First-principles data

We ran r²SCAN with HSE06 band edges on In on Cd's site in BiCdS2Br (space group C2/m) (site 2a at 0 0 0) and found that its unpaired electrons (charge +1) is 0.00 and its unpaired electrons (charge 0) is 1. We ran r²SCAN+rVV10 on palladium diselenide (PdSe<sub>2</sub>) (space group P2<sub>1</sub>/c) and found that its calculated layer band gap is 1.61 eV and its calculated layer least direct gap is 1.69 eV.